DFT results

| Formula | Space group | Method | Result |
|---|---|---|---|
| tetragonal EuSnP | P4/nmm | r2SCAN+rVV10 | magnetisation 1.00 T; spin polarisation at Fermi level 71 % |
| HfNbSb | Pnma | r2SCAN meta-GGA | mean Bader charge (Hf) 1.24 e; mean Bader charge (Nb) 0.32 e; mean Bader charge (Sb) -1.56 e |
| tetragonal LaNbMnGe2 | I-4m2 | r2SCAN meta-GGA | magnetisation 0.31 T; spin polarisation at Fermi level -5 % |
| monoclinic Sr2ZnSbO6 | P21/c | HSE06 hybrid DFT | theoretical band gap 0.00 eV |
| orthorhombic Pb2US4 | Pbam | HSE06 hybrid DFT | theoretical band gap 1.93 eV |
| monoclinic La3PTe2 | C2/m | r2SCAN+rVV10 | volume 31.6 Å³ per atom |
| monoclinic ordered Hf0.75Zr0.25Si | Pm | r2SCAN meta-GGA | colour CIELAB (L*) 75; colour CIELAB (a*) 2; colour CIELAB (b*) 6; colour CIELAB (C*) 6 |
| monoclinic LiAcNbN3 | C2/c | HSE06 hybrid DFT | theoretical least direct gap 2.11 eV; theoretical band gap with spin-orbit coupling 1.79 eV; theoretical least direct gap with spin-orbit coupling 2.06 eV |
| cubic NaSrRhH6 | F-43m | r2SCAN meta-GGA | mean Bader charge (Na) 0.86 e; mean Bader charge (Sr) 1.54 e; mean Bader charge (Rh) 0.04 e; mean Bader charge (H) -0.41 e |
| trigonal Nb3SeI4Cl3 | P3m1 | r2SCAN+rVV10 | nearest neighbours (Nb–Cl) 2.43 Å; nearest neighbours (Nb–Se) 2.52 Å; nearest neighbours (Nb–I) 2.88 Å |
| tetragonal FePdPtAg | P4mm | r2SCAN meta-GGA | permittivity at 633 nm (ε1) -5.1; permittivity at 633 nm (ε2) 22 |
| Li7N2I | R3m | r2SCAN meta-GGA | mean Bader charge (Li) 0.86 e; mean Bader charge (N) -2.49 e; mean Bader charge (I) -1.01 e |